Simulation summary

C2H2N6O4 (space group P21/c), at 3 GPa | DFT (LDA) | calculated minimum direct band gap 2.669 eV
C6H3Cl3 (space group No. 15) | r2SCAN+D3(BJ) | calculated band-gap energy 3.94 eV
Ag8Cd (space group No. 139) | DFT (LDA) | average DOS within approximately ±0.2 eV of the Fermi level 0.280 states/eV per atom
Ta2Os (space group No. 164) | DFT-r2SCAN | E_form -0.21 eV/atom
Hg2Cd3S4Se (space group No. 119) | sX-LDA | calculated minimum direct band gap 0.936 eV
Na2Nb2Se3Te (space group No. 156) | mBEEF | V/N 21.1 Å3/atom
CoIrAgAl3 (space group No. 139) | DFT-PBEsol (remark: without LO-TO splitting) | highest-frequency Γ mode without LO–TO splitting 378 cm^-1
SrZrO3 (space group Pnma), +3% biaxial strain in the (100) plane, other dimensions held | PET-OMat-S (machine-learned potential) | strain-induced change in total energy 25.68 meV atom⁻¹ | average in-plane stress (tensile positive) 9.065 GPa
Mg3HgS4 (space group No. 215) | optB88-vdW | V/N 23.7 Å3/atom
Co2AgNi5 (space group P2), +1.5% biaxial strain in the (001) plane | DFT-r2SCAN | lattice parameter a 4.365 Å | b 5.234 Å | unit-cell parameter c 4.295 Å | ρ_calc 9.230 g/cm3 | mean nearest-neighbour distance 2.468 Å | smallest first-neighbour distance of silver 2.551 Å
NaMg3CdP3 (space group Pmm2) | DFT-HSE06 (remark: doubtful: it includes the strain energy of another functional's geometry) | E_form -0.51 eV/atom
MnAg5 (space group No. 65) | DFT (LDA) | average DOS within approximately ±0.2 eV of the Fermi level 0.454 states/eV per atom | spin polarization near the Fermi level -34.74 % | highest spin moment of any atom 3.921 μB
SnSi5N8 (space group No. 6), +6.75% shear deformation between [010] and [001] | DFT-HSE06 | onset of the high-absorption region (α ≥ 10/μm) 5.864 eV | reflectance (589 nm) 11.04 % | real part of the complex refractive index at 589 nm 1.995 | extinction coefficient at 589 nm 0.000 | real part of the complex refractive index at 193 nm 2.433 | extinction coefficient at 193 nm 0.267
4Hc-tantalum(IV) selenide (space group No. 186), +6.75% shear deformation between [11-20] and [0001] | r2SCAN+D3(BJ) | mean nearest-neighbour distance 2.592 Å | smallest first-neighbour distance of selenium 2.591 Å | maximum distance from Se to its first-shell neighbors 2.595 Å
Y3ZnGa2 (space group I4/mmm), -3% biaxial strain in the (001) plane | SevenNet-0 (machine-learned potential) | strain-induced change in total energy 8.436 meV atom⁻¹ | average in-plane stress (tensile positive) -1.904 GPa
IrCo (space group No. 221) | DFT-r2SCAN (remark: not the ground state) | ρ_calc 15.86 g/cm3 | mean nearest-neighbour distance 2.575 Å | lattice parameter a 2.974 Å | average distance from the Co site to its 8 nearest neighbors 2.575 Å
Nb2PdTe4 (space group No. 12) | DFT-r2SCAN | lowest zone-centre optic mode frequency (negative when imaginary) 48.16 cm^-1
Pt5Cu3 (space group No. 65) | MACE-MPA-0 (machine-learned potential) | V/N 14.3 Å3/atom
La2TaNbO8 (space group No. 5), (100)-plane biaxial strain: -1.6% | TASK (remark: doubtful) | hole conductivity effective mass (directional harmonic mean) 2.155 m0
Pd2GeSi (space group Pmma) | DFT-PBEsol | average DOS within approximately ±0.2 eV of the Fermi level 0.245 states/eV per atom
ReWZr2S8 (space group No. 156) | rVV10 | V/N 20.6 Å3/atom
Cd2Hg2ZnSe3S2 (space group No. 8), (100)-plane biaxial strain: -1% | DFT-HSE06 | calculated minimum direct band gap 0.994 eV | strain-induced change in total energy 1.512 meV atom⁻¹ | average in-plane stress (tensile positive) -0.828 GPa
LaAgGe2Al (space group No. 119) | DFT-HSE06 (remark: doubtful: it includes the strain energy of another functional's geometry) | E_form -0.50 eV/atom
Ba6Bi3N2 (space group No. 139), [110] axis strained uniaxially by +1% | DFT-HSE06 (remark: doubtful: it relaxed to a cell whose proportions differ from the given one's by over 8%) | average DOS within approximately ±0.4 eV of the Fermi level 0.564 states/eV per atom | strain-induced change in total energy 0.339 meV atom⁻¹ | applied uniaxial stress (σ > 0 for tension) 0.401 GPa